Calculated properties

r²SCAN+rVV10 run on C9H9N3O2S2 (P-1) finished: effective mass of electrons = 2.70 m0
r²SCAN+rVV10 run on As2HfSr (R3m) finished: Im ε_inter at ħω = 0.5 eV = 1.6, Im ε_inter at ħω = 0.75 eV = 5.1, Im ε_inter at ħω = 1 eV = 7.0, Im ε_inter at ħω = 1.25 eV = 17, Im ε_inter at ħω = 1.5 eV = 20, Im ε_inter at ħω = 2 eV = 12
r²SCAN+U run on CaMn2O4Sb (C2/c) finished: N(EF) including spin-orbit coupling = 0.05 per eV per atom
HSE06 hybrid DFT run on AsF12Na6 (P-1) finished: calculated band gap = 2.46 eV
r²SCAN+rVV10 run on C4H6CoN14 (P-1) finished: number of electrons in occupied 3d states per Co atom = 7.3, occupied Co 3d band centre relative to the VBM = -1.95 eV, number of electrons in occupied 2p states per C atom = 2.5, occupied C 2p band centre relative to the VBM = -6.85 eV, number of electrons in occupied 2p states per N atom = 3.0, occupied N 2p band centre relative to the VBM = -5.35 eV
r2SCAN meta-GGA run on BeHV (Cmcm) finished: calculated band gap = 0.00 eV
r2SCAN meta-GGA run on AgInZr (P6_3/mmc) finished: density of states at the Fermi level = 0.75 per eV per atom
r2SCAN meta-GGA run on In4IrS (Imma) finished: average Bader charge of Ir = -1.37 e, average Bader charge of In = 0.62 e, average Bader charge of S = -1.11 e
r2SCAN meta-GGA run on Ru4ScZr5 (P4/mmm) finished: electric field gradient (EFG) Vzz at scandium nuclei = 1.56 ×10²¹ V/m², asymmetry parameter of the electric field gradient at Sc = 0.00, absolute value of the nuclear quadrupole coupling constant of scandium = 8.27 MHz, position of the highest-frequency peak in the scandium NQR spectrum = 1.77 MHz
r2SCAN meta-GGA run on BiHf (Cmcm) finished: density of states at the Fermi level = 0.49 per eV per atom
r2SCAN meta-GGA run on RhAs2 (P21/c) finished: volume per atom = 17.5 Å^3/atom
r²SCAN+U run on CaVAs2O7 (P21/c) finished: average Bader charge of Ca = 1.66 e, average Bader charge of V = 2.15 e, average Bader charge of As = 2.34 e, average Bader charge of O = -1.21 e
r2SCAN meta-GGA run on Na3Sc3SnO8 (R-3m) finished: absolute value of the nuclear quadrupole coupling constant of scandium = 17.2 MHz, position of the highest-frequency peak in the scandium NQR spectrum = 3.68 MHz, electric field gradient (EFG) Vzz at tin nuclei = 5.05 ×10²¹ V/m², asymmetry parameter of the electric field gradient at Sn = 0.00
r2SCAN meta-GGA run on Sc2SiZn3 (Fmmm) finished: net magnetization = 0.049 T, spin polarisation at the Fermi level = 1 %
r²SCAN+rVV10 run on BiLa2Pd2 (P4/mbm) finished: (ρλ)_max (worst transport axis) = 27.6 ×10⁻¹⁶ Ω m²
r2SCAN meta-GGA run on La3O7Os (Cmcm) finished: me* along c = 0.53 m0, electron effective mass me* along the a direction = 4.3 m0, effective mass of electrons along the crystallographic b axis = 7.3 m0
r²SCAN+rVV10 shifted to the HSE06 gap run on CaBiSe2F (P4/nmm) finished: calculated absorption onset energy minus bandgap = 0.02 eV, energy at which direct absorption first reaches 10 per micrometre = 1.40 eV, ideal PCE at 0.5 μm absorber thickness (direct transitions only) = 30.7 %
r2SCAN meta-GGA run on CaScOsO6 (P-31c) finished: electric field gradient (EFG) Vzz at calcium nuclei = -0.71 ×10²¹ V/m², asymmetry parameter of the electric field gradient at Ca = 0.00, absolute value of the nuclear quadrupole coupling constant of calcium = 0.696 MHz, position of the highest-frequency peak in the calcium NQR spectrum = 0.149 MHz, electric field gradient (EFG) Vzz at scandium nuclei = 1.53 ×10²¹ V/m², asymmetry parameter of the electric field gradient at Sc = 0.00
r2SCAN meta-GGA run on Ti2Pd3Cu3 (R32) finished: formation enthalpy = -0.39 eV/atom
r²SCAN+U+rVV10 run on F6Ge2Mn (C2/c) (remark: elastically unstable) finished: second-order elastic constant C11 = 40.5 GPa, second-order elastic constant C12 = -2.2 GPa, second-order elastic constant C13 = -2.1 GPa, second-order elastic constant C22 = 20.7 GPa, second-order elastic constant C23 = 9.7 GPa, second-order elastic constant C33 = 22.0 GPa
r2SCAN meta-GGA run on As3Ir4SbSr2 (P-4m2), Mössbauer hyperfine parameters of 121Sb finished: antimony isomer shift referenced to InSb = 1.72 mm/s, antimony nuclear quadrupole coupling e²Qq = 7.26 mm/s, electric field gradient (EFG) Vzz at antimony nuclei = -16.6 ×10²¹ V/m², asymmetry parameter of the electric field gradient at Sb = 0.00
r2SCAN meta-GGA run on Cu2Si4Sr3 (C2/m) finished: Im ε_inter at ħω = 0.5 eV = 13, Im ε_inter at ħω = 0.75 eV = 22, Im ε_inter at ħω = 1 eV = 13, Im ε_inter at ħω = 1.25 eV = 11, Im ε_inter at ħω = 1.5 eV = 10, Im ε_inter at ħω = 2 eV = 11
GW (G0W0 from r²SCAN) run on Lu3O7Ta (P-1) finished: calculated Eg^dir = 5.76 eV, quasiparticle residue at the top of the valence band = 0.78, Z(CBM) = 0.81, calculated band gap in the presence of spin-orbit coupling = 5.57 eV, calculated smallest same-k valence-to-conduction gap with SOC = 5.57 eV
r2SCAN meta-GGA run on Au4Ba3Ga4 (Immm) finished: small-sphere absorption in water over the 400–700 nm range = 31 μm²/μm³, small-sphere absorption in water over the 700–1350 nm range = 5.4 μm²/μm³
r2SCAN meta-GGA run on Bi5MoZr10 (I422) finished: density of states at the Fermi level = 0.81 per eV per atom
r²SCAN+rVV10 shifted to the HSE06 gap run on 3R-NbS2 finished: n∞ = 4.48, optical dielectric constant = 20.1, n(589 nm) = 2.90, double refraction at long wavelengths = 1.945, birefringence (λ = 589 nm) = 0.652, energy at which direct absorption first reaches 1 per micrometre = 0.67 eV
r²SCAN+rVV10 run on CdHg2STe2 (Cmc2_1) finished: pressure derivative of the band gap = 50.5 meV/GPa, calculated band-gap deformation potential dE_g/d ln V = -2.43 eV, calculated V(∂Eg^dir/∂V) = -2.43 eV, bulk modulus under hydrostatic loading = 48.2 GPa
r2SCAN meta-GGA run on C4MgY8 (C2/m) finished: second-order elastic constant C44 = 32.6 GPa, second-order elastic constant C55 = 20.2 GPa, second-order elastic constant C66 = 27.8 GPa, second-order elastic constant C15 = 6.6 GPa, second-order elastic constant C25 = 11.1 GPa, second-order elastic constant C35 = -9.5 GPa
r²SCAN+rVV10 run on Ba2Sr2Sb3 (C2/m) finished: number of electrons in occupied 5p states per Ba atom = 6.0, occupied Ba 5p band centre relative to the VBM = -13.53 eV, number of electrons in occupied 5s states per Sb atom = 1.8, occupied Sb 5s band centre relative to the VBM = -7.94 eV, number of electrons in occupied 5p states per Sb atom = 4.8, occupied Sb 5p band centre relative to the VBM = -1.10 eV
r2SCAN meta-GGA run on Fe2P3S (Pm) finished: density of states at the Fermi level = 0.18 per eV per atom
r²SCAN+rVV10 run on ClH2O2Tm (P2_1/m) finished: m* of holes at 8° from the a-axis = 0.70 m0, effective mass of holes at 8° to the ab-plane normal = 3.4 m0, b-axis hole effective mass = 4.1 m0
r²SCAN+rVV10 run on Pd2S3 (Cmcm) finished: me* along c = 0.53 m0, electron effective mass me* along the a direction = 1.1 m0, effective mass of electrons along the crystallographic b axis = 1.6 m0